Computed values

## hydroxylated m-HfO₂(-111) with terminal and bridging OH coverages of 2.3 and 2.3 nm⁻², respectively, etch step *Hf + *OH + HI(g) → *Hf-I + H2O(g) (HI turning OH into H2O), 1.31 nm² supercell
r2SCAN+rVV10 results
remark: not checked against measurements; no saddle was found; the barrier from the intact adsorbed state is unknown
transition-state energy relative to the initial state of the path: 0.00 eV
effective barrier including desorption, defined as the largest rise from any state to a later state: 1.25 eV

## AlN (wurtzite), Si content 18.8% of cation sites, compensating cation vacancies 6.25% of cation sites, stress-free, Al₃₆Si₉N₄₈ SQS supercell, one configuration
HSE06 results
remark: not checked against measurements
lattice constant a: 3.077 Å
lattice constant c: 4.937 Å

## amorphous Al2O3 with 7.2 OH per nm², MoOCl4 adsorbed on a full inhibitor layer of (dimethylamino)trimethylsilane (bound by SiMe3(NMe2) + H* → SiC3H9* + C2H7N; 2.7 per nm²), 1.11 nm² cell
transition-state theory on rev-vdW-DF2//r2SCAN+rVV10 results
remark: not checked against measurements; one patch of a glass that a learned potential made; the slab has a lower form; with estimated vibrations
kB T² d ln k_des/dT for molecular desorption at 400 °C: 0.47 eV
log10(k_des/s⁻¹) for molecular desorption at 250 °C: 12.0
log10(k_des/s⁻¹) for molecular desorption at 400 °C: 13.1

## Nb(110)/wz-AlN(0001)/Nb(110) heterostructure under short-circuit conditions, 8 cation layers thick, bcc Nb strained to match the film, abrupt interfaces, single domain
PBEsol on r2SCAN+rVV10 geometries results
remark: the same calculation in HSE06 missed its lab check
electron SBH at the interface on the tail side of the polarization vector: 1.80 eV
n-type Schottky barrier with polarisation pointing towards the interface: 2.26 eV
hole barrier height for polarization directed away from the interface: 2.44 eV
φBp at the interface where P points from the film into the electrode: 1.98 eV

## single gas-phase pair of neutral Rh and Au atoms, most stable electronic state found within the spin-unrestricted approach
scalar-relativistic r2SCAN results
expectation value of S² at a separation of 0.4 Å: 6.01
expectation value of S² at a separation of 0.45 Å: 2.96
expectation value of S² at a separation of 0.5 Å: 0.05
expectation value of S² at a separation of 0.6 Å: 0.35
expectation value of S² at a separation of 0.7 Å: 0.00
expectation value of S² at a separation of 0.8 Å: 2.01

## InP [F-43m], S on P's site at the coherent twin boundary on (111), a rotation twin, charge +1, relative to its site in the bulk on the polar fault's lower-energy side
HSE06 on r2SCAN geometries (VASP) results
remark: not checked against measurements; uncertain by about 0.005 eV from the potential step across the fault
E_seg (hexagonal stacking, 1.3 Å from the fault midplane toward the cation face): -0.009 eV
site energy at 2.1 Å from the fault center toward the anion face (cubic stacking): 0.015 eV

## gas-phase reaction SnF3 → SnF2 + F
a collision-limit estimate on r2SCAN-D4//PBE0-D3(BJ) results
remark: not checked against measurements
log10 of the upper limit to the high-pressure-limit rate constant (s⁻¹) at 200 °C: -13.9
log10 of the upper limit to the high-pressure-limit rate constant (s⁻¹) at 300 °C: -8.6
log10 of the upper limit to the high-pressure-limit rate constant (s⁻¹) at 400 °C: -4.9

## gas-phase reaction InH2(NH2) → InH + NH3
PBE0-D3(BJ) results
remark: not checked against measurements
Δ‡H at 298 K (one step): 199.6 kJ mol⁻¹
one-step entropy change on activation at 298 K and 1 bar: 3 J/(mol K)

## HfO₂:Sr (Pca2₁, 3.12% cation-site substitution, 1.56% of O sites vacant for charge balance), film constrained in plane to the (111) net of the polar phase, biaxially strained by +3%, own lowest-energy orientation, alloy modeled by one Hf₃₁SrO₆₃ SQS
HSE06 on r2SCAN+rVV10 geometries results
remark: not checked against measurements
film energy relative to the polar orthorhombic phase (Pca2_1) film: 0.0 meV per formula unit

## the reaction SiHBr3* → SiHBr2* + Br* on Si-terminated hexagonal MoSi2(10-11)
RPBE//rev-vdW-DF2 results
remark: the saddle is mainly another motion than the bond's breaking; further bonds break past the saddle
transition-state energy referenced to the vapor-phase reactant: 0.86 eV

## uncovered (110) face of molybdenum, C atom (in CO; bonded to O, and to 3 Mo of the surface) of the adsorbed product of the step CoCp(CO)2 → Co(C5H5)(CO)* + CO*, at a coverage of 0.89/nm²
RPBE ΔSCF on r2SCAN+rVV10 geometries results
remark: not checked against measurements; the product may have lower forms
C 1s core-level shift relative to C bonded to O and Co in gas-phase CoCp(CO)2, after adding the work function of the adsorbate-free surface: -3.58 eV

## amorphous Si3N4 with 4.3 NH2 and 4.3 NH per nm², reaction N-H* + Ru(EtCp)(dmpd) → N-Ru(dmpd)* + EtCpH (Ru(EtCp)(dmpd) = (2,4-dimethylpentadienyl)(ethylcyclopentadienyl)ruthenium) at a full inhibitor layer of acetylacetone (enol) (bound by Hacac + NH2* → C5H7O2* + NH3; 3.4 per nm²), 1.16 nm² cell
optB88-vdW//r2SCAN+rVV10 results
remark: not checked against measurements; from a constrained structure, not a true saddle; its edge-sharing tetrahedra may be unusually reactive; one patch of a glass that a learned potential made; the slab has a lower form
ETS − E(separated reactants): 8.44 eV
activation barrier relative to the adsorbed state: 9.38 eV
inhibitor-induced shift in transition-state energy (inhibited minus uninhibited surface, each at its best site): 7.61 eV

## gaseous Mg(allyl)2, name: bis(allyl)magnesium
ωB97M-V without VV10//ωB97X-D3(BJ) results
remark: not checked against measurements
orientationally averaged static electronic polarizability: 15.5 Å³

## GaAs (gallium arsenide) [F-43m], H interstitial at the Ga-core 90° Shockley partial dislocation, Burgers vector 1/6⟨112⟩, line along ⟨110⟩, glide plane (111), core structure: glide set, with the double-period reconstruction, one defect per 16.0 Å of line
HSE06 on r2SCAN geometries results
remark: the same calculation in r2SCAN missed its lab check in Si; includes the potential of a charged line, which depends on the cell
segregation energy to the dislocation with EF at VBM + 0.45 eV, sign chosen so that positive means attraction: 1.56 eV
segregation energy to the dislocation with EF at VBM + 1.19 eV, sign chosen so that positive means attraction: 1.01 eV

## α-quartz silica [P3₂21], vacancy–C complex (V_O–C_Si), charge +2, atom: O with 1 C at 1.29 Å and 1 Si at 1.73 Å, 1.3 Å from the defect
r²SCAN results
ground-state q_Bader(O): -1.33 e
shift in the QTAIM atomic charge of O from its value in the defect-free crystal: 0.29 e

## gas-phase reaction BiH2(NHtBu) → BiH2(NH2) + Me2C=CH2
transition-state theory on PBE0-D3(BJ) results
remark: not checked against measurements
lg(k∞/s⁻¹) at T = 200 °C: -12.7
lg(k∞/s⁻¹) at T = 300 °C: -8.1
lg(k∞/s⁻¹) at T = 400 °C: -4.9

## InGaZnO₄ in a low-density amorphous state at 4.75 g/cm³, O atom (bonded to 2 Ga; to 2 Ga and 1 Zn without the defect; 3.88 Å from the defect) at interstitial H (charge +1; as a hydroxyl; nearest metals Ga at 2.3 Å, Ga at 2.6 Å, In at 2.7 Å, Ga at 2.9 Å and Ga at 3.1 Å)
LAK on r2SCAN geometries results
remark: such values missed their lab check; a learned potential made the glass; includes a lasting rearrangement of the glass
¹⁷O NMR quadrupolar coupling parameter C_Q: -4.92 MHz

## reaction 2 Ni(CH2CHCH2)Cp(g) + 4 SiHCl3(g) → Ni2Si(s) + 3 SiCl4(g) + 2 CpH(g) + 2 CH3CHCH2(g)
ωB97M-V with measured sublimation enthalpies and rev-vdW-DF2's formation energy of the solid results
remark: this method missed its lab check
reaction enthalpy at 298 K: -4.79 eV

## reaction Mo(HN(CH3)2)(N(CH3)2)(NH2)* → Mo(N(CH3)2)(NH2)* + HN(CH3)2* on Mo/N-terminated β-Mo2N(001)
optB88-vdW//rev-vdW-DF2 results
remark: the same calculation in rev-vdW-DF2 missed its lab check; only an estimate, as no saddle converged
ETS − EIS, with the adsorbed reactant as initial state: 0.81 eV

## dissociative ionization of gas-phase PHCl₂ by electron impact to give PCl₂⁺ + H + 2e⁻
B2GP-PLYP-D3(BJ)//ωB97X-D3(BJ) results
remark: not checked against measurements
thermodynamic threshold energy at 0 K: 11.55 eV

## bare rutile SnO2(110), ordered monolayer of the thiol C18H38S (R-SH → RS* + H*, R = octadecyl, H* on a surface anion)
BEEF-vdW on rev-vdW-DF2 geometries results
remark: not checked against measurements; sensitive to the slab's thickness; a small difference, which magnifies errors
differential reaction energy per molecule from 2.33 to 3.11 molecules/nm² (negative = favorable): -1.7 eV

## Al₇GaN₈ [Cm], Cr in an interstitial position (Crᵢ), ordered compound, μi set to the pure elements
rev-vdW-DF2 with HSE06 band edges results
remark: a lower state may be missing; an unsure finite-size correction; not checked against measurements
ΔHf (EF = E_VBM + Eg/2): 6.33 eV
most stable charge state with the Fermi level at midgap: 2 e

## HfZrO₄ (HZO) [Pc], H–Y complex (Hᵢ–Y_Zr), polar orthorhombic phase, Hf and Zr in alternate (001) planes, charge 0, atom: O with 1 Hf at 2.06 Å, 1 Zr at 2.08 Å and 1 Y at 2.15 Å, 2.1 Å from the defect
HSE06 ΔSCF on r2SCAN geometries results
remark: such values missed their lab check
O 1s BE shift referenced to the same crystallographic site in the pristine host: -0.31 eV
ΔEB(O 1s) relative to the perfect-crystal O site average: -0.54 eV

## CoSi (cobalt monosilicide) [P2₁3], freestanding 0.66-nm-thick (100)-oriented thin film, 12 atomic planes, top and bottom both Co/Si-terminated, each 0.87 Å from the next Co/Si layer inward as cut, ordered overlayer of 5.2 N adatoms per nm² on the upper surface
RPBE on rescaled r2SCAN geometries results
remark: not checked against measurements
adsorption energy per N atom relative to ½ N₂ (negative = bound, no ZPE): 0.45 eV